According to r²SCAN, B substituting for Si at the Σ5 (310)[001] symmetric tilt grain boundary in fluorite NiSi2 (substituting for Si 1.0 Å from the boundary plane, one solute atom per 0.92 nm²) (remark: not checked against measurements) has an impurity segregation energy with respect to a substitutional lattice site in bulk NiSi2 (negative if bound) of -0.35 eV. At the r²SCAN level, S substituting for Ni at the metastable form of the coincidence interface of Si-terminated NiSi2(111) with O-terminated α-quartz SiO2(0001) (substituting for Ni 1.0 Å from the interface plane, one solute atom per 0.88 nm², matched at 7:4 surface cells, rotated by 19.1°, SiO2 strained by 2.4% and 2.4%) (remark: not checked against measurements; an idealized interface, with no sites tried inside the SiO2; the partner has distorted; the clean interface may be only metastable; the solute relaxes over 1 Å off that site) shows an impurity segregation energy with respect to a substitutional lattice site in bulk NiSi2 (negative if bound) of -3.41 eV.